Relaxed structures from a DFT study of the ligand transfer F* + Zn(C2H5)2 → C2H5* + ZnF(C2H5), which hands C2H5 to a top Hf atom (originally bonded to 6 F) on HfF4(100)

They can include metastable forms and reference structures, such as a clean host or a free molecule. Learned potentials proposed many of the starting structures, and made any amorphous part.

A slab (C4F128H10Hf32Zn), relaxed in r2SCAN+rVV10 with the first 54 atoms held:
175
Lattice="12.5099 0 0 -3.1301 12.1119 0 0 0 30" pbc="T T F"
F 6.862 3.337 6
F -0.847 4.198 6.009
F -0.958 9.393 6
F 3.844 10.254 6.009
F 12.185 1.041 6.611
F 3.534 3.062 6.595
F 4.365 7.097 6.611
F 8.224 9.118 6.595
F 9.27 5.714 6.898
F 1.45 11.769 6.898
F 7.005 0.626 7.086
F -0.815 6.682 7.086
F 9.272 3.13 7.294
F 1.452 9.186 7.294
Hf 7.364 2.529 7.61
Hf 10.753 4.718 7.566
Hf -0.456 8.585 7.61
Hf 2.933 10.774 7.566
F 1.586 2.205 8.095
F 6.276 8.261 8.095
F 4.196 5.037 8.199
F 8.885 11.093 8.199
F 5.468 2.561 8.308
F 10.158 8.617 8.308
F 11.482 2.902 8.389
F 3.661 8.958 8.389
Hf -0.117 1.059 8.47
Hf 3.429 3.119 8.461
Hf 4.573 7.115 8.47
Hf 8.118 9.175 8.461
F 7.421 4.031 8.985
F -0.319 5.206 9.028
F -0.399 10.087 8.985
F 4.371 11.262 9.028
F 1.973 4.347 9.243
F 6.662 10.404 9.243
F 10.512 0.708 9.254
F 3.602 1.217 9.28
F 8.157 1.512 9.276
F 6.129 6.044 9.302
F 2.691 6.764 9.254
F 8.292 7.274 9.28
F 0.337 7.568 9.277
F -1.691 12.1 9.302
F 9.638 5.04 9.384
F 1.818 11.096 9.384
F 0.243 1.979 10.409
F 4.248 3.604 10.396
Hf 7.881 5.522 10.368
Hf 1.084 5.927 10.354
F 4.932 8.034 10.409
F 8.938 9.661 10.396
Hf 0.06 11.578 10.368
Hf 5.774 11.983 10.354
F 7.151 0.3 11.406
F 6.283 4.599 11.41
F 2.778 5.402 11.416
F -0.665 6.372 11.413
F 5.3 10.258 11.447
F -1.531 10.656 11.416
F 7.47 11.456 11.413
F 4.66 0.381 11.514
F 2.289 0.925 11.521
F 9.442 1.51 11.517
F 8.659 3.92 11.466
F 0.608 4.206 11.455
F 9.356 6.459 11.495
F 6.977 6.976 11.52
F 1.61 7.566 11.525
F 0.848 9.967 11.463
F 0.002 0.393 12.343
Hf 0.913 2.271 12.333
Hf 4.385 4.427 12.31
F 4.692 6.445 12.35
Hf 5.605 8.331 12.336
Hf 9.074 10.486 12.312
F 2.779 3.087 12.368
F 7.476 9.137 12.36
F 5.16 2.569 12.732
F 11.425 2.577 12.704
F 3.6 8.625 12.715
F 9.86 8.632 12.747
Hf 5.971 0.713 13.111
F 7.551 2.076 13.06
Hf 9.433 2.867 13.128
F 10.327 4.757 13.061
Hf 10.645 6.766 13.106
F -0.268 8.121 13.126
Hf 1.609 8.928 13.13
F 2.527 10.807 13.091
F 0.89 3.611 13.939
F 5.702 4.753 13.918
F -0.223 5.768 13.928
F 5.583 9.681 13.92
F -2.132 10.834 13.93
F 4.49 11.854 13.937
F 4.044 0.535 14.019
F 9.735 0.999 14.032
F 1.605 1.218 14.041
F 8.086 4.164 14.038
F 3.177 4.91 13.98
F 8.7 6.568 13.976
F 1.92 7.031 14.023
F 6.302 7.277 14.028
F 0.268 10.267 13.993
F 7.861 10.967 13.961
F 6.126 1.468 15.028
F 10.196 3.222 15.039
F -1.757 7.465 15.048
Hf 1.419 5.272 15.064
Hf 7.152 5.68 15.082
F 2.336 9.241 15.063
Hf 6.134 11.329 15.09
Hf -0.663 11.751 15.094
F 2.321 3.671 16.035
F 6.975 9.694 16.023
F 5.353 6.042 16.12
F 0.479 6.843 16.126
F -1.07 9.923 16.134
F 4.498 10.48 16.137
F 8.34 0.762 16.192
F 6.741 3.947 16.213
F -0.152 4.427 16.191
F 8.935 5.233 16.192
F 1.067 11.242 16.22
F -2.385 12.011 16.25
F 10.659 0.008 16.393
F 2.848 1.163 16.407
F 7.492 7.2 16.414
F 2.742 6.052 16.482
Hf 6.89 2.011 16.972
F 4.877 2.424 17.012
Hf 10.463 4.1 16.991
Hf -0.967 8.057 16.965
Hf 2.636 10.165 16.986
F 11.403 2.256 17.129
F 9.536 8.428 17.063
F 3.688 8.338 17.17
F 6.189 0.073 17.327
F 8.768 2.926 17.262
F 0.962 8.931 17.288
F 10.919 6.135 17.41
Hf 2.966 2.757 17.828
Hf 4.206 6.49 17.833
Hf 7.546 8.722 17.848
Hf 12.046 0.445 17.9
F 8.593 10.521 17.973
F 1.119 1.753 18.088
F 4.293 4.503 18.123
F 5.98 7.23 18.386
F 6.107 9.809 18.479
F 1.886 4.12 18.636
F 6.802 2.205 18.835
F -1.053 8.459 18.83
H -1.59 11.715 18.832
F 10.545 4.038 18.865
F 2.67 10.122 18.862
F 10.742 0.692 19.231
F 3.578 1.733 19.3
F 3.313 6.763 19.459
F 8.319 8.157 19.476
H 9.556 10.944 19.808
C -2.07 11.58 19.817
H 0.303 1.473 20.457
Zn -0.717 10.292 20.521
H 1.153 8.7 20.647
C 0.992 0.676 20.76
H 1.969 1.135 20.894
C 0.665 9.302 21.419
H 2.201 10.851 21.505
H 0.639 0.339 21.736
H 0.174 8.594 22.095
C 1.692 10.151 22.17
H 2.463 9.523 22.626
H 1.234 10.733 22.972

A slab (C4F128H10Hf32Zn), relaxed in r2SCAN+rVV10 with the first 54 atoms held:
175
Lattice="12.5099 0 0 -3.1301 12.1119 0 0 0 30" pbc="T T F"
F 6.862 3.337 6
F -0.847 4.198 6.009
F -0.958 9.393 6
F 3.844 10.254 6.009
F 12.185 1.041 6.611
F 3.534 3.062 6.595
F 4.365 7.097 6.611
F 8.224 9.118 6.595
F 9.27 5.714 6.898
F 1.45 11.769 6.898
F 7.005 0.626 7.086
F -0.815 6.682 7.086
F 9.272 3.13 7.294
F 1.452 9.186 7.294
Hf 7.364 2.529 7.61
Hf 10.753 4.718 7.566
Hf -0.456 8.585 7.61
Hf 2.933 10.774 7.566
F 1.586 2.205 8.095
F 6.276 8.261 8.095
F 4.196 5.037 8.199
F 8.885 11.093 8.199
F 5.468 2.561 8.308
F 10.158 8.617 8.308
F 11.482 2.902 8.389
F 3.661 8.958 8.389
Hf -0.117 1.059 8.47
Hf 3.429 3.119 8.461
Hf 4.573 7.115 8.47
Hf 8.118 9.175 8.461
F 7.421 4.031 8.985
F -0.319 5.206 9.028
F -0.399 10.087 8.985
F 4.371 11.262 9.028
F 1.973 4.347 9.243
F 6.662 10.404 9.243
F 10.512 0.708 9.254
F 3.602 1.217 9.28
F 8.157 1.512 9.276
F 6.129 6.044 9.302
F 2.691 6.764 9.254
F 8.292 7.274 9.28
F 0.337 7.568 9.277
F -1.691 12.1 9.302
F 9.638 5.04 9.384
F 1.818 11.096 9.384
F 0.243 1.979 10.409
F 4.248 3.604 10.396
Hf 7.881 5.522 10.368
Hf 1.084 5.927 10.354
F 4.932 8.034 10.409
F 8.938 9.661 10.396
Hf 0.06 11.578 10.368
Hf 5.774 11.983 10.354
F 7.152 0.316 11.406
F 6.286 4.601 11.413
F 2.781 5.402 11.412
F -0.667 6.36 11.411
F -1.533 10.653 11.412
F 7.47 11.457 11.415
F 4.664 0.392 11.503
F 2.288 0.92 11.521
F 9.433 1.509 11.525
F 8.662 3.914 11.464
F 0.613 4.203 11.456
F 9.35 6.448 11.508
F 6.978 6.979 11.52
F 1.62 7.569 11.513
F 0.843 9.972 11.464
F 5.299 10.261 11.453
F 0.003 0.39 12.346
Hf 0.915 2.27 12.334
Hf 4.385 4.427 12.31
F 4.692 6.447 12.348
Hf 5.605 8.328 12.335
Hf 9.078 10.484 12.31
F 2.783 3.08 12.361
F 7.473 9.141 12.365
F 5.168 2.572 12.737
F 11.423 2.577 12.707
F 3.604 8.632 12.709
F 9.854 8.628 12.738
Hf 5.963 0.711 13.11
F 7.552 2.072 13.11
Hf 9.43 2.872 13.131
F 10.332 4.756 13.076
Hf 10.65 6.769 13.114
F -0.27 8.124 13.081
Hf 1.609 8.922 13.122
F 2.513 10.811 13.079
F 0.896 3.604 13.939
F 5.696 4.765 13.925
F -0.217 5.777 13.933
F 5.594 9.669 13.934
F -2.115 10.818 13.925
F 4.493 11.838 13.907
F 4.012 0.52 13.984
F 9.752 0.99 14.028
F 1.604 1.217 14.039
F 8.088 4.196 14.017
F 3.17 4.905 13.962
F 8.713 6.587 14.009
F 1.907 7.039 14.016
F 6.294 7.275 14.039
F 0.266 10.231 14.025
F 7.877 10.973 13.97
F 6.069 1.419 15.043
F 10.184 3.207 15.05
F -1.723 7.505 15.037
F 2.368 9.259 15.037
Hf 1.427 5.261 15.07
Hf 7.149 5.689 15.096
Hf 6.129 11.329 15.066
Hf -0.66 11.743 15.094
F 7.035 9.737 16.039
F 8.308 0.783 16.134
F 2.334 3.683 16.065
F 4.526 10.509 16.129
F 6.749 3.908 16.177
F -0.168 4.421 16.157
F 8.896 5.218 16.21
F 5.378 5.991 16.183
F 0.508 6.826 16.162
F -1.058 9.974 16.207
F 1.099 11.271 16.188
F -2.432 12.055 16.174
F 2.825 1.167 16.426
F 2.808 6.08 16.377
F 7.489 7.224 16.436
F 10.582 0.025 16.461
Hf 6.875 2.007 16.978
Hf 10.457 4.117 16.984
Hf -0.928 8.062 16.981
F 3.754 8.344 17.008
Hf 2.662 10.164 16.952
F 11.508 2.28 17.148
F 4.866 2.459 17.078
F 9.564 8.473 17.076
F 8.79 2.897 17.257
F 10.886 6.126 17.33
F 1.005 8.957 17.275
F 6.187 0.067 17.351
Hf 12.023 0.452 17.841
Hf 4.162 6.537 17.822
Hf 2.915 2.69 17.888
Hf 7.61 8.752 17.873
F 8.797 10.565 18.143
F 4.064 4.553 18.197
F 1.265 1.281 18.365
F 5.901 7.37 18.375
F 1.564 3.868 18.536
F 6.286 9.978 18.495
F 6.846 2.185 18.84
F -0.964 8.214 18.844
F 2.92 10.03 18.811
F 10.541 4.039 18.85
F 2.857 6.904 19.127
H 0.406 10.439 19.349
F 11.114 0.717 19.454
F 3.651 1.986 19.464
F 8.302 8.009 19.452
H 4.955 8.903 20.256
C 0.364 10.73 20.404
H 0.984 11.622 20.519
H -0.672 11.032 20.607
H 4.508 6.427 20.901
H 0.174 8.707 21.143
C 4.563 8.603 21.234
Zn 2.671 9.046 21.204
C 0.81 9.581 21.317
H 6.069 7.025 21.473
C 4.986 7.167 21.556
H 5.053 9.283 21.941
H 0.632 9.866 22.36
H 4.702 6.878 22.57

A slab (C4F128H10Hf32Zn), relaxed in r2SCAN+rVV10 with the first 54 atoms held:
175
Lattice="12.5099 0 0 -3.1301 12.1119 0 0 0 30" pbc="T T F"
F 6.862 3.337 6
F -0.847 4.198 6.009
F -0.958 9.393 6
F 3.844 10.254 6.009
F 12.185 1.041 6.611
F 3.534 3.062 6.595
F 4.365 7.097 6.611
F 8.224 9.118 6.595
F 9.27 5.714 6.898
F 1.45 11.769 6.898
F 7.005 0.626 7.086
F -0.815 6.682 7.086
F 9.272 3.13 7.294
F 1.452 9.186 7.294
Hf 7.364 2.529 7.61
Hf 10.753 4.718 7.566
Hf -0.456 8.585 7.61
Hf 2.933 10.774 7.566
F 1.586 2.205 8.095
F 6.276 8.261 8.095
F 4.196 5.037 8.199
F 8.885 11.093 8.199
F 5.468 2.561 8.308
F 10.158 8.617 8.308
F 11.482 2.902 8.389
F 3.661 8.958 8.389
Hf -0.117 1.059 8.47
Hf 3.429 3.119 8.461
Hf 4.573 7.115 8.47
Hf 8.118 9.175 8.461
F 7.421 4.031 8.985
F -0.319 5.206 9.028
F -0.399 10.087 8.985
F 4.371 11.262 9.028
F 1.973 4.347 9.243
F 6.662 10.404 9.243
F 10.512 0.708 9.254
F 3.602 1.217 9.28
F 8.157 1.512 9.276
F 6.129 6.044 9.302
F 2.691 6.764 9.254
F 8.292 7.274 9.28
F 0.337 7.568 9.277
F -1.691 12.1 9.302
F 9.638 5.04 9.384
F 1.818 11.096 9.384
F 0.243 1.979 10.409
F 4.248 3.604 10.396
Hf 7.881 5.522 10.368
Hf 1.084 5.927 10.354
F 4.932 8.034 10.409
F 8.938 9.661 10.396
Hf 0.06 11.578 10.368
Hf 5.774 11.983 10.354
F 7.151 0.308 11.404
F 6.283 4.602 11.409
F 2.778 5.4 11.415
F -0.666 6.375 11.404
F -1.531 10.655 11.414
F 7.468 11.454 11.414
F 4.661 0.384 11.51
F 2.289 0.925 11.52
F 9.438 1.506 11.528
F 8.657 3.917 11.471
F 0.606 4.207 11.454
F 9.356 6.454 11.493
F 6.979 6.98 11.519
F 1.613 7.565 11.524
F 0.852 9.966 11.457
F 5.3 10.259 11.454
F 0.002 0.392 12.339
Hf 0.914 2.275 12.332
Hf 4.386 4.429 12.311
F 4.691 6.447 12.345
Hf 5.604 8.327 12.335
Hf 9.074 10.485 12.313
F 2.782 3.087 12.368
F 7.474 9.14 12.371
F 5.168 2.572 12.729
F 11.426 2.572 12.709
F 3.602 8.631 12.718
F 9.859 8.629 12.738
Hf 5.966 0.715 13.109
F 7.553 2.072 13.087
Hf 9.435 2.868 13.135
F 10.334 4.753 13.059
Hf 10.65 6.763 13.099
F -0.267 8.125 13.117
Hf 1.608 8.928 13.129
F 2.522 10.812 13.093
F 0.897 3.614 13.939
F 5.71 4.757 13.916
F -0.21 5.774 13.915
F 5.585 9.665 13.939
F -2.132 10.831 13.92
F 4.496 11.842 13.912
F 4.026 0.548 13.999
F 1.599 1.225 14.033
F 8.098 4.167 14.044
F 3.185 4.916 13.976
F 8.7 6.565 13.971
F 1.928 7.037 14.021
F 6.292 7.27 14.033
F 0.263 10.278 13.971
F 7.856 10.976 13.973
F 9.736 1.001 14.056
F 6.096 1.433 15.038
F 10.219 3.225 15.043
F -1.755 7.463 15.031
Hf 1.429 5.274 15.072
Hf 7.158 5.684 15.088
F 2.307 9.251 15.067
Hf 6.111 11.321 15.08
Hf -0.66 11.757 15.078
F 2.34 3.684 16.04
F 0.48 6.866 16.118
F 6.995 9.735 16.06
F -1.054 9.953 16.117
F 4.485 10.478 16.137
F 8.301 0.748 16.174
F 6.749 3.922 16.201
F -0.16 4.452 16.173
F 8.918 5.231 16.203
F 5.375 5.995 16.156
F 1.07 11.268 16.204
F -2.42 12.042 16.18
F 2.817 1.179 16.41
F 7.498 7.223 16.397
F 10.591 0.018 16.457
F 2.73 6.076 16.484
Hf -0.973 8.078 16.94
F 9.522 8.518 16.943
Hf 6.876 2.007 16.984
Hf 10.466 4.123 16.985
Hf 2.623 10.167 16.994
F 11.516 2.284 17.136
F 4.869 2.432 17.068
F 3.67 8.323 17.092
F 8.8 2.894 17.226
F 0.944 8.956 17.328
F 6.172 0.067 17.364
F 10.892 6.15 17.376
Hf 12.028 0.453 17.838
Hf 4.209 6.52 17.822
Hf 2.912 2.7 17.871
Hf 7.629 8.742 17.861
F 4.084 4.529 18.139
F 8.807 10.566 18.147
F 5.964 7.362 18.32
F 1.263 1.301 18.354
F 1.57 3.897 18.508
F 6.32 9.939 18.564
F 6.861 2.204 18.843
F 10.529 4.027 18.85
F -1.179 8.423 18.781
F 2.833 10.029 18.85
F 11.122 0.732 19.448
F 8.398 7.944 19.378
F 3.648 2.027 19.458
F 3.441 6.841 19.494
H 0.33 11.058 19.464
H 0.864 6.523 19.746
C 0.227 10.754 20.519
H -1.547 6.507 20.581
Zn 0.457 8.83 20.627
C 0.601 6.903 20.745
H -0.812 10.99 20.788
H 2.232 11.377 21.111
H -0.625 5.146 21.208
C -0.699 6.238 21.215
H 4.155 0.527 21.316
H 1.437 6.604 21.384
C 1.193 11.563 21.391
H -0.957 6.535 22.234
H 1.094 11.291 22.445

A slab (C2F127H5Hf32), relaxed in r2SCAN+rVV10 with the first 54 atoms held:
166
Lattice="12.5099 0 0 -3.1301 12.1119 0 0 0 30" pbc="T T F"
F 6.862 3.337 6
F -0.847 4.198 6.009
F -0.958 9.393 6
F 3.844 10.254 6.009
F 12.185 1.041 6.611
F 3.534 3.062 6.595
F 4.365 7.097 6.611
F 8.224 9.118 6.595
F 9.27 5.714 6.898
F 1.45 11.769 6.898
F 7.005 0.626 7.086
F -0.815 6.682 7.086
F 9.272 3.13 7.294
F 1.452 9.186 7.294
Hf 7.364 2.529 7.61
Hf 10.753 4.718 7.566
Hf -0.456 8.585 7.61
Hf 2.933 10.774 7.566
F 1.586 2.205 8.095
F 6.276 8.261 8.095
F 4.196 5.037 8.199
F 8.885 11.093 8.199
F 5.468 2.561 8.308
F 10.158 8.617 8.308
F 11.482 2.902 8.389
F 3.661 8.958 8.389
Hf -0.117 1.059 8.47
Hf 3.429 3.119 8.461
Hf 4.573 7.115 8.47
Hf 8.118 9.175 8.461
F 7.421 4.031 8.985
F -0.319 5.206 9.028
F -0.399 10.087 8.985
F 4.371 11.262 9.028
F 1.973 4.347 9.243
F 6.662 10.404 9.243
F 10.512 0.708 9.254
F 3.602 1.217 9.28
F 8.157 1.512 9.276
F 6.129 6.044 9.302
F 2.691 6.764 9.254
F 8.292 7.274 9.28
F 0.337 7.568 9.277
F -1.691 12.1 9.302
F 9.638 5.04 9.384
F 1.818 11.096 9.384
F 0.243 1.979 10.409
F 4.248 3.604 10.396
Hf 7.881 5.522 10.368
Hf 1.084 5.927 10.354
F 4.932 8.034 10.409
F 8.938 9.661 10.396
Hf 0.06 11.578 10.368
Hf 5.774 11.983 10.354
F 7.159 0.326 11.419
F 8.668 3.898 11.441
F 6.289 4.599 11.422
F 2.779 5.397 11.41
F -0.669 6.356 11.401
F -1.535 10.653 11.408
F 7.467 11.456 11.414
F 4.672 0.399 11.495
F 2.289 0.919 11.521
F 9.427 1.507 11.529
F 0.61 4.203 11.453
F 9.347 6.443 11.509
F 6.976 6.977 11.526
F 1.625 7.57 11.516
F 0.842 9.983 11.48
F 5.296 10.261 11.456
F 0.005 0.387 12.341
Hf 0.915 2.272 12.333
Hf 4.384 4.428 12.313
F 4.686 6.449 12.34
Hf 5.602 8.326 12.335
Hf 9.075 10.483 12.307
F 2.786 3.077 12.358
F 7.468 9.14 12.366
F 11.422 2.565 12.716
F 3.604 8.635 12.71
F 9.852 8.629 12.724
F 5.17 2.575 12.759
F -0.271 8.132 13.043
Hf 5.956 0.708 13.115
Hf 9.429 2.877 13.121
F 10.357 4.752 13.056
Hf 10.658 6.773 13.104
Hf 1.611 8.923 13.135
F 2.501 10.812 13.09
F 7.551 2.072 13.164
F 0.893 3.616 13.929
F 8.092 4.262 13.922
F 5.669 4.787 13.944
F -0.217 5.797 13.944
F 5.59 9.656 13.946
F -2.109 10.812 13.916
F 4.488 11.818 13.907
F 3.981 0.5 13.95
F 9.749 0.985 14.028
F 1.596 1.226 14.033
F 3.158 4.907 13.951
F 8.75 6.609 14.021
F 1.895 7.054 14.026
F 6.279 7.26 14.048
F 7.872 10.969 13.971
F 0.268 10.192 14.081
F 10.136 3.215 15.049
F -1.687 7.553 15.021
F 6.031 1.338 15.064
Hf 1.431 5.266 15.077
Hf 7.171 5.687 15.087
F 2.405 9.263 15.058
Hf 6.118 11.328 15.065
Hf -0.673 11.747 15.086
F 6.814 3.799 16.034
F 7.028 9.751 16.044
F 8.298 0.777 16.129
F 2.302 3.678 16.07
F -0.186 4.422 16.141
F -2.458 12.103 16.128
F 8.871 5.192 16.227
F 0.515 6.805 16.202
F -1.088 10.022 16.243
F 4.526 10.482 16.178
F 1.104 11.305 16.187
F 2.841 6.089 16.325
F 7.554 7.267 16.348
F 2.824 1.174 16.409
F 5.521 5.854 16.353
F 10.569 0.028 16.461
Hf 6.875 2.002 16.981
Hf 10.455 4.111 16.989
Hf -0.932 8.073 16.963
Hf 2.632 10.198 16.98
F 11.517 2.29 17.13
F 4.867 2.473 17.068
F 9.581 8.485 17.076
F 3.624 8.361 17.246
F 0.962 8.977 17.214
F 8.808 2.877 17.297
F 10.863 6.134 17.301
F 6.206 0.077 17.399
Hf 12.019 0.455 17.826
Hf 2.901 2.676 17.875
Hf 4.208 6.529 17.851
Hf 7.628 8.771 17.854
F 8.865 10.582 18.129
F 3.942 4.529 18.158
F 5.963 7.509 18.225
F 1.283 1.218 18.364
F 1.489 3.781 18.55
H 2.078 6.623 18.469
F 6.387 10.053 18.548
F 6.825 2.267 18.835
F -0.905 8.182 18.838
F 10.585 4.061 18.855
F 2.623 10.115 18.861
F 11.103 0.743 19.433
F 3.654 1.969 19.446
F 8.339 8.009 19.422
C 2.282 6.748 19.575
H 1.77 7.683 19.797
C 3.764 6.767 19.942
H 1.741 5.902 19.993
H 4.087 7.736 20.324
H 4.045 5.981 20.64

A slab (C4F128H10Hf32Zn), relaxed in r2SCAN+rVV10 with the first 54 atoms held:
175
Lattice="12.5099 0 0 -3.1301 12.1119 0 0 0 30" pbc="T T F"
F 6.862 3.337 6
F -0.847 4.198 6.009
F -0.958 9.393 6
F 3.844 10.254 6.009
F 12.185 1.041 6.611
F 3.534 3.062 6.595
F 4.365 7.097 6.611
F 8.224 9.118 6.595
F 9.27 5.714 6.898
F 1.45 11.769 6.898
F 7.005 0.626 7.086
F -0.815 6.682 7.086
F 9.272 3.13 7.294
F 1.452 9.186 7.294
Hf 7.364 2.529 7.61
Hf 10.753 4.718 7.566
Hf -0.456 8.585 7.61
Hf 2.933 10.774 7.566
F 1.586 2.205 8.095
F 6.276 8.261 8.095
F 4.196 5.037 8.199
F 8.885 11.093 8.199
F 5.468 2.561 8.308
F 10.158 8.617 8.308
F 11.482 2.902 8.389
F 3.661 8.958 8.389
Hf -0.117 1.059 8.47
Hf 3.429 3.119 8.461
Hf 4.573 7.115 8.47
Hf 8.118 9.175 8.461
F 7.421 4.031 8.985
F -0.319 5.206 9.028
F -0.399 10.087 8.985
F 4.371 11.262 9.028
F 1.973 4.347 9.243
F 6.662 10.404 9.243
F 10.512 0.708 9.254
F 3.602 1.217 9.28
F 8.157 1.512 9.276
F 6.129 6.044 9.302
F 2.691 6.764 9.254
F 8.292 7.274 9.28
F 0.337 7.568 9.277
F -1.691 12.1 9.302
F 9.638 5.04 9.384
F 1.818 11.096 9.384
F 0.243 1.979 10.409
F 4.248 3.604 10.396
Hf 7.881 5.522 10.368
Hf 1.084 5.927 10.354
F 4.932 8.034 10.409
F 8.938 9.661 10.396
Hf 0.06 11.578 10.368
Hf 5.774 11.983 10.354
F 7.156 0.316 11.414
F 8.66 3.904 11.449
F 6.288 4.601 11.424
F 2.779 5.403 11.416
F -0.666 6.358 11.412
F -1.535 10.648 11.409
F 7.47 11.457 11.411
F 4.671 0.4 11.498
F 2.285 0.908 11.525
F 9.428 1.507 11.528
F 0.606 4.204 11.45
F 9.346 6.447 11.51
F 6.975 6.977 11.525
F 1.621 7.579 11.501
F 0.846 9.985 11.476
F 5.302 10.26 11.454
F 0.003 0.389 12.346
Hf 0.913 2.273 12.333
F 2.781 3.072 12.331
Hf 4.384 4.426 12.313
Hf 5.603 8.324 12.336
Hf 9.076 10.484 12.306
F 4.685 6.449 12.353
F 7.47 9.141 12.369
F 11.418 2.568 12.711
F 3.604 8.639 12.701
F 9.852 8.629 12.734
F 5.165 2.578 12.763
Hf 5.959 0.71 13.112
F 7.548 2.074 13.13
Hf 9.425 2.88 13.121
F 10.346 4.753 13.051
Hf 10.653 6.772 13.113
F -0.268 8.125 13.064
Hf 1.613 8.918 13.129
F 2.506 10.813 13.1
F 0.89 3.616 13.926
F 5.584 9.661 13.937
F -2.119 10.817 13.921
F 4.492 11.83 13.909
F 4 0.517 13.964
F 9.743 0.997 14.037
F 1.61 1.227 14.033
F 8.088 4.232 13.98
F 3.165 4.849 13.956
F 5.675 4.79 13.954
F -0.239 5.794 13.97
F 8.743 6.589 14.026
F 1.904 7.022 13.978
F 0.262 10.212 14.045
F 7.866 10.979 13.963
F 6.286 7.268 14.055
F 10.162 3.227 15.045
F -1.703 7.556 15.035
F 6.067 1.372 15.056
Hf 1.444 5.271 15.074
Hf 7.155 5.697 15.114
F 2.369 9.234 15.052
Hf 6.118 11.323 15.06
Hf -0.661 11.742 15.076
F 7.038 9.739 16.016
F 0.693 0.003 16.133
F 8.326 0.777 16.139
F 2.215 3.632 16.11
F 6.778 3.825 16.107
F -0.173 4.438 16.167
F 8.865 5.185 16.242
F 0.536 6.829 16.184
F -1.09 10.017 16.226
F 4.531 10.473 16.166
F 1.119 11.294 16.163
F 2.888 6.03 16.254
F 2.843 1.152 16.423
F 5.498 5.915 16.367
F 7.582 7.262 16.371
F 10.584 0.003 16.461
Hf 6.902 1.991 16.983
Hf 10.46 4.116 16.969
Hf -0.913 8.072 16.962
Hf 2.636 10.178 16.99
F 11.497 2.282 17.089
F 4.871 2.374 17.083
F 9.6 8.479 17.128
F 0.938 9.007 17.238
F 8.822 2.88 17.311
F 10.875 6.13 17.29
F 3.574 8.366 17.254
F 6.233 0.07 17.378
Hf 12.027 0.465 17.81
Hf 2.952 2.675 17.846
Hf 7.638 8.824 17.845
Hf 4.207 6.526 17.918
F 3.995 4.459 18.026
F 5.868 7.76 18.082
F 8.968 10.601 18.132
F 1.253 1.353 18.319
F 6.518 10.219 18.54
F 1.597 3.888 18.685
F 2.317 6.564 18.696
F 6.834 2.252 18.84
F 10.687 4.053 18.837
F -0.862 8.087 18.847
F 2.608 10.164 18.87
F 8.232 7.971 19.421
F 11.174 0.774 19.45
F 3.613 1.965 19.461
Zn 1.152 5.541 19.865
H 5.763 5.733 19.953
C 4.778 6.226 20.022
H 4.998 7.221 20.435
H 3.586 4.476 20.589
H -1.019 6.121 20.87
C 3.882 5.456 20.982
C -0.187 5.52 21.244
H 2.976 6.035 21.219
H -0.542 4.489 21.309
H 4.352 5.261 21.95
H 0.643 7.071 22.541
C 0.31 6.032 22.594
H 1.144 5.44 22.978
H -0.488 5.985 23.34
